DFT results

transition state of phosphorus in-diffusion at the aluminum-terminated RuAl(100) surface, 1.4 P per nm², connecting the most stable surface site and the most stable site between 2.15 and 4.3 Å deep by rev-vdW-DF2 (remark: the saddle leads to a state with a displaced host atom) => lower transverse-mode frequency of phosphorus in the rigid-lattice approximation 442 cm^-1, P vibrational frequency (higher of two transverse modes, frozen lattice) 501 cm^-1
interstitial phosphorus just below the palladium (111) surface, 1.7 × 10¹⁴ P atoms/cm², most stable position in the 2.15–4.3 Å depth range by rev-vdW-DF2 => frequency ν of the softest of the three localized P modes with the host held fixed 401 cm^-1, frequency ν of the second stiffest of the three localized P modes with the host held fixed 402 cm^-1, highest of the three P normal-mode frequencies in a rigid host 451 cm^-1